Calculated properties

hcp Ru(0001)/fcc Ir(111) interface, the lowest in energy of 3 small samples, listed from the bottom up, strained by up to 0.3%, close-packed rows parallel, with about 50% of the atoms exchanged at random between the two interfacial planes by RPBE (remark: the same calculation in r2SCAN missed its lab check; the mixing is imposed, and needn't be stable) → W$_{adh}$ for Ru (bottom)/Ir (top), incl. unmixing energy 4.77 J m-2